crystal; symmetry; theory; theoretical energy band gap [eV]
Fe2Rh5Pd intermetallic; I4/mmm; DFT-PBEsol; 0.00